Calculated properties

1. CdGeO3 (R-3c): GGA-PBEsol hole effective mass (harmonic mean over directions) 1.909 m0, G_VRH 93.54 GPa, VRH-averaged elastic modulus E 242.5 GPa, largest normal-mode wavenumber at the simulation cell's Brillouin-zone center 721.0 1/cm, isotropic Poisson ratio (VRH) 0.296, polycrystalline longitudinal sound velocity 6.591 km s⁻¹; vs measured: CdGeO3 (phase not stated): longitudinal speed of sound 4.78 km/s (polycrystal, complex structure, not garnet, bulk density 5.71 g/cm3)
2. CsAgS (P4/nmm): r²SCAN (remark: doubtful) hole effective mass (harmonic mean over directions) 0.901 m0
3. CsRbV2N4 (F-43m): HLE16 (remark: doubtful) hole effective mass (harmonic mean over directions) 0.309 m0
4. MgZn5Se6 (Cm): WC hole effective mass (harmonic mean over directions) 0.277 m0, enthalpy of mixing ΔH_mix from the R3m end members MgSe and ZnSe 6.204 meV/atom